| Compound | Space group | Case | Theory | Calculated smallest direct gap [eV] |
|---|---|---|---|---|
| magnesium sulfide | P63mc | (10-10) facet, 10.5 Å thick layer | HSE06@PBE | 1.362 |